First-principles data

Compound & Symmetry & Case & Functional & Relative enthalpy ΔH vs. the P63/mmc polymorph [meV atom⁻¹] \\
\hline
silicon(IV) oxide (SiO2) & P6_222, no. 180 & at 4 GPa & rSCAN & -88.59 \\
AlP & P-6m2 & at 2 GPa & GFN1-xTB (tight binding) & -132.3 \\